First-principles data

Task: estimate the r2SCAN+rVV10 result for cubic-phase TaN (100) surface, bare before adsorption, with 7.8 × 10¹⁴ O atoms/cm² adsorbed (periodic surface cell, 0.77 nm² in area) (remark: a rebuilt layer, which a real surface needn't reach; from a provisional projection; r2SCAN+rVV10's magnetism here may be an artefact; the starting surface has a lower form).
Answer: average ICOHP of the intact Ta–N back bonds before surface modification (lifted surface Ta bonded to 4 added O) -3.91 eV and ICOHP on the modified surface averaged over the intact backbonds to N neighbors of a raised surface Ta bearing 4 added O -7.92 eV